Calculations on a neutral Pb-site vacancy (VPb) in hexagonal Th5Pb4 (#193) (2b position, fractional coordinates (0, 0, 0), lead-rich conditions) with r²SCAN yield a formation energy of 1.53 eV. Calculations on Li on Hg's site in AgCuHgGeS4 (I-4) with r²SCAN with HSE06 band edges yield an ε(1-/0) − Ev of 0.04 eV and an Ec − ε(1-/0) of 0.99 eV. With r²SCAN, we obtain for the (010) surface of β-PtO2 (#58) (top layer O, then Pt) a work function Φ of 6.88 eV. With HSE06, we obtain for a Ga-on-P antisite defect (GaP) in zinc-blende GaP (#216) a 0–0 transition energy for electron capture starting from charge state 0 of 1.32 eV, a relaxation energy for electron capture in charge state 0 of 0.35 eV, an average phonon energy ⟨ħω⟩ for electron trapping at a defect of charge 0 of 30 meV, a Huang–Rhys factor S (lower bound, electron capture, q = 0) of 11.7, a classical nonradiative multiphonon (NMP) barrier for electron capture in charge state 0 of 0.68 eV and a PL peak position for radiative electron capture by the 0 charge state of 0.97 eV. Calculations on a random alloy of ZnTeS (S fraction 0.889) (#216) with r²SCAN+rVV10 yield an energy of mixing of 22.4 meV/atom, a ΔH_mix/[x(1 − x)] of 0.454 eV per shared site, a mass density of 4.44 g/cm3 and a departure of the cell volume from Vegard's law (positive if larger) of -0.1 %. Calculations on the (111) surface of TiFeCoGa (F-43m) (ending in Ti over Co) with r²SCAN yield a work function Φ of 3.36 eV. With HSE06, we obtain for the (11-20) surface of trigonal Al2WO6 (#162) (top layer 3 O, then Al2W, from the bulk band edges) an electron affinity (EA) of 4.98 eV. Calculations on the (10-14) surface of rhombohedral AgRuO3 (#148) (top layer O, then O and RuO, from the bulk band edges) with r²SCAN yield an electron affinity (EA) of 5.19 eV. With r²SCAN+rVV10, we obtain for the (110) surface of rock-salt SnTe (Fm-3m) (ending in SnTe over SnTe) a specific surface energy of 0.45 J m-2. Calculations on Ge diffusing interstitially in zinc-blende CdTe (charge state +2) with RPA+ on r²SCAN's orbitals (remark: this method missed its lab check) yield a ΔEm for three-dimensional migration of 0.92 eV. With HSE06, we obtain for the Si–Lu complex (SiHf–LuHf) in m-HfO2 (remark: some electrons of Lu_Hf–Si_Hf(-3) may be the host's own; some electrons of Si_Hf(-2) may be the host's own) an E_bind for (Lu_Hf-Si_Hf)^{3-} from Lu_Hf^{1-} + Si_Hf^{2-} (positive if bound) of -0.17 eV. Calculations on a S self-interstitial (S_i) in orthorhombic BiInS3 (#62) (growth conditions giving the lowest defect formation energy) with r²SCAN+rVV10 with HSE06 band edges (remark: further charges may be stable) yield a formation energy in the +4 charge state with the Fermi level at the valence band maximum of -1.81 eV, a formation energy in the +3 charge state with the Fermi level at the valence band maximum of -0.86 eV, a formation energy in the +2 charge state with the Fermi level at the valence band maximum of -0.75 eV, a formation energy in the +1 charge state with the Fermi level at the valence band maximum of 0.52 eV, a formation energy in the 0 charge state with the Fermi level at the valence band maximum of 1.11 eV and a formation energy in the -2 charge state with the Fermi level at the valence band maximum of 6.07 eV. Calculations on a Pt-site vacancy (VPt) in rhombohedral KPt2S3 (#166) (9e site (0.5, 0, 0)) with HSE06 (remark: further charges may be stable) yield an ε(0/2+) − Ev of 0.55 eV, an Ec − ε(0/2+) of 1.57 eV, an ε(2-/0) − Ev of 1.14 eV and an Ec − ε(2-/0) of 0.98 eV. Calculations on Se on As's site in Ba2SrAs4 (Fdd2) (site 16b at 0.09 0.33 1.0) with r²SCAN+rVV10 with HSE06 band edges yield an ε(0/1+) − Ev of 0.48 eV, an Ec − ε(0/1+) of 0.70 eV, an ε(1-/0) − Ev of 0.76 eV and an Ec − ε(1-/0) of 0.42 eV. With r²SCAN+rVV10 with HSE06 band edges, we obtain for a Mg atom occupying an In lattice site (MgIn) in tetragonal In2AlSb3 (#119) an ε(1-/0) − Ev of 0.02 eV and an Ec − ε(1-/0) of 0.91 eV. With r²SCAN+rVV10, we obtain for MgSb2F12 (C2) a theoretical band gap of the monolayer of 5.59 eV, a theoretical smallest direct gap of the isolated layer of 5.61 eV and a theoretical monolayer band gap with spin-orbit coupling of 5.59 eV.